Simulation summary

formula & symmetry & case & functional & result \\
\hline
ordered SnS1.75Se0.25 & Cm & [001] axis strained uniaxially by -1% & PBE+D3(BJ) & longest Se–X distance (X = first-shell neighbor) 2.694 Å; average transverse strain 0.279 % \\
ZrW3Se8 & Pmm2 & [001] axis strained uniaxially by +0.5% & PBE+D3(BJ) & longest Se–X distance (X = first-shell neighbor) 2.684 Å; average transverse strain -0.086 % \\
Bi2Se3 & Pnma & -2.4% biaxial strain in the (010) plane & PBE+D3(BJ) & longest Se–X distance (X = first-shell neighbor) 3.092 Å; out-of-plane strain ε_⊥ for the (010) orientation 1.916 % \\
NbSe2F & Amm2 & P = 8 GPa & PBEsol & longest Se–X distance (X = first-shell neighbor) 2.436 Å; ΔV/V_0 -12.93 % \\
CoFeK2Se4 & C2 & (001) plane strained biaxially by +1.2% & PBE & longest Se–X distance (X = first-shell neighbor) 2.335 Å; out-of-plane strain ε_⊥ for the (001) orientation -0.413 % \\
Cd3ZnS2Se2 & Pm & +0.75% uniaxial strain along [010] & PBE & longest Se–X distance (X = first-shell neighbor) 2.674 Å; average transverse strain -0.245 % \\
ReMoS3Se & Pmm2 & - & rev-vdW-DF2 & longest Se–X distance (X = first-shell neighbor) 2.555 Å \\
SnPbSSe & Amm2 & [100] axis strained uniaxially by +1.6% & rev-vdW-DF2 & longest Se–X distance (X = first-shell neighbor) 3.025 Å; average transverse strain -0.560 % \\
Sn3SSe2 & Cmmm & - & PBEsol & longest Se–X distance (X = first-shell neighbor) 3.023 Å \\
Bi3SbSeTe5 & Cm & (100) plane strained biaxially by +2% & PBE+D3(BJ) & longest Se–X distance (X = first-shell neighbor) 2.927 Å; out-of-plane strain ε_⊥ for the (100) orientation -2.221 % \\